## Mn/Cu(100) (single adatom, 1.5% biaxial compression)
GGA-PBEsol results
remark: not checked against measurements
activation energy for adatom hopping along the easiest direction: 0.474 eV

## a single V adatom on monolayer WS2
r2SCAN+rVV10 results
remark: this method missed its lab check on barriers
activation energy for adatom hopping along the easiest direction: 0.587 eV

## germanium adatom on ruthenium (10-10)
r2SCAN+rVV10 results
remark: this method missed its lab check on barriers; the slab's magnetism may be an artefact
activation energy for adatom hopping along the easiest direction: 0.537 eV
adatom migration barrier for hopping in the second most favourable direction: 1.186 eV

## Mo/Al(111) (single adatom, 1.5% biaxial compression)
r2SCAN+rVV10 results
remark: not checked against measurements; a lower site may have been missed; functionals disagree on its spin
activation energy for adatom hopping along the easiest direction: 0.096 eV
E_exch, barrier for swapping with a top-layer atom: 0.706 eV

## a single Ga adatom on Si(111), with one H on each top Si atom
HSE06//r2SCAN+rVV10 results
remark: the same calculation in r2SCAN+rVV10 missed its lab check on barriers; the program warned about an electronic state
activation energy for adatom hopping along the easiest direction: 0.072 eV

## single adatom of W on the Ir(111) substrate capped with one pseudomorphic Cu layer
GGA-PBEsol results
remark: not checked against measurements; the adatom is metastable, as it's lower once it enters or rearranges the surface; it may sink or react before it hops; it's partly embedded in the top layer; the added element's arrangement is assumed
activation energy for adatom hopping along the easiest direction: 2.062 eV
E_exch, barrier for swapping with a top-layer atom: 0.181 eV

## a single Y adatom on bare GaN(10-10)
r2SCAN+rVV10 results
remark: this method missed its lab check on barriers; the adatom is metastable, as it's lower once it enters or rearranges the surface
activation energy for adatom hopping along the easiest direction: 0.877 eV
adatom migration barrier for hopping in the second most favourable direction: 2.892 eV